| crystal | symmetry | system | functional | remark | result |
|---|---|---|---|---|---|
| cesium praseodymium sulfide (CsPrS2) | R-3m, no. 166 | - | r2SCAN | - | max. principal κ_L (300 K, BTE, r2SCAN) 3.32 W/(m K) |
| rutile SnO2 | P42/mnm | - | r2SCAN | - | max. principal κ_L (300 K, BTE, r2SCAN) 59.92 W/(m K); r2SCAN gain in phonon thermal conductivity at room temperature with all elements monoisotopic 5.7 % |
| tin vanadium oxide (SnVO4) | I41md, no. 109 | temperature: 300 | r2SCAN | without scattering by spins | max. principal κ_L (300 K, BTE, r2SCAN) 2.89 W/(m K); directionally averaged lattice thermal conductivity κ_l at room temperature for a monoisotopic composition (Peierls–Boltzmann equation, r2SCAN) 2.85 W/(m K); lattice thermal conductivity along the a axis at room temperature from the Boltzmann transport equation with r2SCAN 2.83 W/(m K); b-axis lattice thermal conductivity at room temperature from the Boltzmann transport equation with r2SCAN 2.83 W/(m K); c-axis phonon thermal conductivity κ_ph at room temperature (Boltzmann transport equation, r²SCAN meta-GGA) 2.89 W/(m K) |
| barium yttrium telluride (BaY2Te4) | Pnma, no. 62 | - | r2SCAN | - | max. principal κ_L (300 K, BTE, r2SCAN) 2.53 W/(m K) |
| zirconium tin selenide (ZrSnSe4) | Imm2, no. 44 | - | r²SCAN+rVV10 | - | max. principal κ_L (300 K, BTE, r2SCAN) 5.20 W/(m K) |
| magnesium cadmium oxide (Mg2CdO3) | P-3m1, no. 164 | - | r2SCAN | - | max. principal κ_L (300 K, BTE, r2SCAN) 11.66 W/(m K) |
| silver cadmium indium selenide (AgCd2InSe4) | I-42m, no. 121 | - | r²SCAN+rVV10 | - | max. principal κ_L (300 K, BTE, r2SCAN) 1.51 W/(m K) |
| LGSe | I-42d, no. 122 | - | r²SCAN+rVV10 | - | max. principal κ_L (300 K, BTE, r2SCAN) 13.15 W/(m K) |
| Cd4GeSe6 | Cc | - | r²SCAN+rVV10 | - | max. principal κ_L (300 K, BTE, r2SCAN) 0.85 W/(m K) |
| ordered Cd0.5Zn0.5Te | I-42d, no. 122 | - | r2SCAN | - | max. principal κ_L (300 K, BTE, r2SCAN) 5.66 W/(m K) |
| Al4B6O15 | R3, no. 146 | - | r2SCAN | - | max. principal κ_L (300 K, BTE, r2SCAN) 24.16 W/(m K) |
| cadmium zinc sulfide (Cd2ZnS3) | Imm2, no. 44 | - | r²SCAN+rVV10 | - | max. principal κ_L (300 K, BTE, r2SCAN) 10.31 W/(m K) |
| ordered Ba0.5Ca0.5O | Pnma, no. 62 | - | r2SCAN | - | max. principal κ_L (300 K, BTE, r2SCAN) 4.66 W/(m K) |
| neodymium scandium chloride (NdScCl3) | C2/m, no. 12 | - | r²SCAN+rVV10 | - | max. principal κ_L (300 K, BTE, r2SCAN) 7.68 W/(m K) |
| ordered Cd0.75Zn0.25Se | I-42m, no. 121 | temperature: 300 | r2SCAN | - | max. principal κ_L (300 K, BTE, r2SCAN) 5.54 W/(m K); directionally averaged lattice thermal conductivity κ_l at room temperature for a monoisotopic composition (Peierls–Boltzmann equation, r2SCAN) 5.51 W/(m K); fractional four-phonon contribution to the inverse lifetime of heat-carrying phonons at room temperature from Boltzmann transport theory at the r2SCAN level 21.6 %; Λ at κ_cum/κ_L = 0.5 (r2SCAN phonon BTE, 300 K) 159.7 nm; lattice thermal conductivity along the a axis at room temperature from the Boltzmann transport equation with r2SCAN 5.54 W/(m K); b-axis lattice thermal conductivity at room temperature from the Boltzmann transport equation with r2SCAN 5.54 W/(m K) |
| Rb2S3Si | C2/m, no. 12 | - | r2SCAN | - | max. principal κ_L (300 K, BTE, r2SCAN) 0.74 W/(m K) |
| tin diselenide | Fd-3m, no. 227 | - | r2SCAN | - | max. principal κ_L (300 K, BTE, r2SCAN) 3.68 W/(m K) |
| SrZnO2 | Pnma | - | r2SCAN | - | max. principal κ_L (300 K, BTE, r2SCAN) 6.50 W/(m K); r2SCAN gain in phonon thermal conductivity at room temperature with all elements monoisotopic 1.1 % |
| O6SrTeTi | P312, no. 149 | temperature: 300 | r2SCAN | - | max. principal κ_L (300 K, BTE, r2SCAN) 7.16 W/(m K); directionally averaged lattice thermal conductivity κ_l at room temperature for a monoisotopic composition (Peierls–Boltzmann equation, r2SCAN) 6.22 W/(m K); fractional four-phonon contribution to the inverse lifetime of heat-carrying phonons at room temperature from Boltzmann transport theory at the r2SCAN level 5.0 %; Λ at κ_cum/κ_L = 0.5 (r2SCAN phonon BTE, 300 K) 27.4 nm; lattice thermal conductivity along the a axis at room temperature from the Boltzmann transport equation with r2SCAN 7.16 W/(m K); b-axis lattice thermal conductivity at room temperature from the Boltzmann transport equation with r2SCAN 7.16 W/(m K) |
| magnesium zinc sulfide (MgZn2S3) | Cmc21, no. 36 | - | r2SCAN | - | max. principal κ_L (300 K, BTE, r2SCAN) 16.81 W/(m K) |
| luzonite-type In0.75Ga0.25As | P-43m, no. 215 | - | r²SCAN+rVV10 | - | max. principal κ_L (300 K, BTE, r2SCAN) 18.07 W/(m K) |
| ordered MgSe0.5S0.5 | R3m, no. 160 | - | r2SCAN | - | max. principal κ_L (300 K, BTE, r2SCAN) 22.38 W/(m K); r2SCAN gain in phonon thermal conductivity at room temperature with all elements monoisotopic 7.1 % |
| cesium vanadium nitride (CsVN2) | Fd-3m, no. 227 | - | r2SCAN | - | max. principal κ_L (300 K, BTE, r2SCAN) 8.24 W/(m K) |
| Ga4O9Sb2 | Pbam, no. 55 | - | r2SCAN | - | max. principal κ_L (300 K, BTE, r2SCAN) 4.84 W/(m K) |